r2SCAN+rVV10 gives the reaction O-H* + TiCl4 → O-TiCl3* + HCl at a full inhibitor layer of acetic acid (bound by AcOH + OH* → C2H3O2* + H2O; 3.4 per nm²) on amorphous SiO2 surface with an OH density of 4.1 nm⁻² (1.45 nm² cell) (remark: not checked against measurements; one patch of a glass that a learned potential made; the slab has a lower form) a transition-state energy relative to the separated reactants of 0.54 eV, a surface reaction barrier starting from the adsorbed state of 1.39 eV, a final-state energy with products adsorbed, relative to reactants at infinite separation of -0.05 eV and an overall reaction energy, separated reactants to separated products of 0.15 eV.